Simulation summary

compound  space group  system  functional  remark  surface energy [J/m2]
BeMoO$_4$ (beryllium molybdenum oxide)  F$\bar{4}$3m  (331) slab  GGA-PBEsol  may be polar  0.43